First-principles data

SiN adsorbed on C54-TiSi2(111) with Si termination was studied in RPBE//rev-vdW-DF2 (remark: the same calculation in rev-vdW-DF2 missed its lab check), where its energy of formation from NH3(g), SiH4(g) and H2(g) equals 0.45 eV.
CN on the Al/Ni-terminated (110) surface of NiAl at an initial O coverage of 10.7 atoms nm⁻² (0.94 nm² cell) was studied in optB88-vdW//rev-vdW-DF2 (remark: the same calculation in rev-vdW-DF2 missed its lab check on clean surfaces; the surface itself rearranges), where its energy of formation from CH4(g), NH3(g) and H2(g) equals 2.44 eV and its shift in adsorption energy vs. the clean surface (positive if weaker) equals 0.25 eV.
MoHCp2 adsorbed on Mo(321) was studied in rev-vdW-DF2 (remark: this method missed its lab check; some starts fell apart, so it may be short-lived), where its formation energy relative to Mo(s), CH4(g) and H2(g) equals 6.90 eV.
Rh(111) with adsorbed BHF was studied in optB88-vdW//rev-vdW-DF2 (remark: the same calculation in rev-vdW-DF2 missed its lab check; some starts fell apart, so it may be short-lived), where its energy of formation from BH3(g), HF(g) and H2(g) equals -2.23 eV.
Co(0001) with adsorbed CH2C(O)CHC(CH)O was studied in r²SCAN+rVV10//rev-vdW-DF2 (remark: the same calculation in rev-vdW-DF2 missed its lab check; its magnetic state may differ from rev-vdW-DF2's), where its energy of formation from CH4(g), H2O(g) and H2(g) equals 6.07 eV.
Within r2SCAN, a-InGaZnO (In:Ga:Zn = 4:1:1) with one O atom replaced by Cl (at an O site originally bonded to Ga at 2.00 Å, Zn at 2.07 Å, In at 2.27 Å, In at 2.30 Å, Fermi level at the conduction band minimum, against ½Cl2 and ½O2) (remark: a learned potential made the glass; not checked against measurements; one site in one model; includes a lasting rearrangement of the glass) is found to have a formation energy in charge state +1 of 0.85 eV.
C2 adsorbed on Al/Sc-terminated Al3Sc(111) precovered with 13.8 Al per nm² (1.16 nm² cell) was studied in optB88-vdW//rev-vdW-DF2 (remark: the same calculation in rev-vdW-DF2 missed its lab check on clean surfaces), where its energy of formation from CH4(g) and H2(g) equals 3.46 eV.
Within HSE06, H_i point defect near the interface of a-HfO2 on a-SiO2 (0.5 Å into the amorphous SiO2 from interface 2, bonded to 1 O at charge +1, bonded to 1 Si at charge -1, Fermi level at the VBM of amorphous HfO2, against H2 molecules) (remark: one site in one model; not checked against measurements) is found to have a defect formation energy in charge state +1 of -3.50 eV and a defect formation energy in charge state -1 of 4.63 eV.
Ru(10-15) with adsorbed Ru(C2H4) was studied in rev-vdW-DF2 (remark: this method missed its lab check), where its formation energy relative to Ru(s), CH4(g) and H2(g) equals 1.06 eV.
interstitial hydrogen near the SiO2-on-Si0.75Ge0.25(110) interface, Si0.75Ge0.25 strained to Si (5.2 Å into the amorphous SiO2 from interface 2, bonded to 1 O at charge +1, bonded to 1 Si at charge -1, Fermi level at the VBM of Si0.75Ge0.25, against H2 molecules) was studied in HSE06 (remark: one site in one model; its depth differs with its charge; not checked against measurements), where its defect formation energy in charge state +1 equals 0.69 eV and its defect formation energy in charge state -1 equals 2.73 eV.
F interstitial in low-density amorphous InGaZnO4 (4.75 g/cm³) (at a site where it rests at charge -1 as a fluoride ion, with F bonded to Ga at 2.06 Å, In at 2.18 Å, Fermi level at the conduction band minimum, against ½F2) was studied in r2SCAN (remark: a learned potential made the glass; not checked against measurements; one site in one model), where its formation energy in charge state -1 equals -3.38 eV.
Ni(EtCp) adsorbed on Si-terminated NiSi2(111) was studied in optB88-vdW//rev-vdW-DF2 (remark: the same calculation in rev-vdW-DF2 missed its lab check), where its formation energy relative to Ni(s), CH4(g) and H2(g) equals 5.53 eV.
N_O in a-In2O3 (at an O site originally bonded to In at 2.15 Å, In at 2.17 Å, In at 2.20 Å, In at 2.33 Å, Fermi level at the conduction band minimum, against ½N2 and ½O2) was studied in r2SCAN (remark: a learned potential made the glass; not checked against measurements, and a related check on crystals missed; a single hole may be bound too weakly; one site in one model), where its formation energy in charge state 0 equals 4.57 eV.
Within HSE06, chlorine substituting for oxygen in amorphous indium zinc oxide with In:Zn = 1:5 (at an O site originally bonded to Zn at 1.94 Å, Zn at 1.94 Å, Zn at 2.03 Å, Zn at 2.14 Å, Fermi level at the conduction band minimum, against ½Cl2 and ½O2) (remark: a learned potential made the glass; not checked against measurements; one site in one model; includes a lasting rearrangement of the glass) is found to have a formation energy in charge state -1 of 3.33 eV.
star-C4 adsorbed on Si-terminated NbSi2(10-12) (star-C4: three bare carbon atoms around a fourth) was studied in optB88-vdW//rev-vdW-DF2 (remark: the same calculation in rev-vdW-DF2 missed its lab check), where its energy of formation from CH4(g) and H2(g) equals 5.87 eV.
Al(CH3)Cl/RhAl(110) with mixed Al/Rh termination was studied in rev-vdW-DF2 (remark: this method missed its lab check), where its formation energy ΔE_f with respect to solid aluminum and gaseous CH4, HCl and H2 equals -2.16 eV.
Within HSE06 (relaxed in HSE06), interstitial oxygen in amorphous indium gallium zinc oxide (In:Ga:Zn = 2:1:2) (at a site where it rests at charge 0 as a peroxide ion, with O bonded to Zn at 1.94 Å, Zn at 1.95 Å, and O bonded to Ga at 1.90 Å, Zn at 2.10 Å, Fermi level at the conduction band minimum, against ½O2) (remark: a learned potential made the glass; not checked against measurements, and a related check on crystals missed; one site in one model) is found to have a formation energy in charge state 0 of 0.74 eV, a formation energy in charge state -1 of 0.64 eV and a formation energy in charge state -2 of -0.62 eV.
Within RPBE//rev-vdW-DF2, SiClN(C(CH3)(NCH3))(CH3) on NiSi(111) with mixed Ni–Si termination (remark: the same calculation in rev-vdW-DF2 missed its lab check; some starts fell apart, so it may be short-lived) is found to have a formation energy w.r.t. CH4(g), NH3(g), SiH4(g), HCl(g) and H2(g) of 4.18 eV.
Mo(CO)(ads) on Mo5Si3(110) with Si termination was studied in r²SCAN+rVV10//rev-vdW-DF2 (remark: the same calculation in rev-vdW-DF2 missed its lab check), where its formation energy ΔE_f with respect to solid molybdenum and gaseous CH4, H2O and H2 equals 2.09 eV.
Cu(111) with adsorbed P(CH3)2 was studied in RPBE//rev-vdW-DF2 (remark: the same calculation in rev-vdW-DF2 missed its lab check), where its energy of formation from CH4(g), PH3(g) and H2(g) equals 0.93 eV.
a-Al2O3/a-SiO2 interface with a nearby oxygen vacancy (2.1 Å into the amorphous Al2O3 from interface 2, at a site bonded to 3 Al, Fermi level at the VBM of amorphous Al2O3, against O2 molecules) was studied in r2SCAN (remark: one site in one model; includes a wider rearrangement of the stack; not converged with the cell's size; a lower structure may be missing; not checked against measurements), where its defect formation energy in charge state +2 equals 1.33 eV.
Within r²SCAN+rVV10//rev-vdW-DF2, IrO adsorbed on Ir(211) (remark: the same calculation in rev-vdW-DF2 missed its lab check) is found to have a formation energy relative to Ir(s), H2O(g) and H2(g) of 0.20 eV.
P2 on Ni-terminated delta-Ni2Si(100) (axes b < a < c) was studied in optB88-vdW//rev-vdW-DF2 (remark: the same calculation in rev-vdW-DF2 missed its lab check), where its energy of formation from PH3(g) and H2(g) equals -1.98 eV.
Within HISS, an O vacancy near the interface of amorphous ZrO2 on amorphous Al2O3 (2.0 Å into the amorphous Al2O3 from interface 2, at a site bonded to 3 Al + 1 Zr, Fermi level at the VBM of amorphous ZrO2, against O2 molecules) (remark: one site in one model; includes a wider rearrangement of the stack; not converged with the cell's size; a lower structure may be missing; not checked against measurements) is found to have a defect formation energy in charge state +2 of -2.62 eV.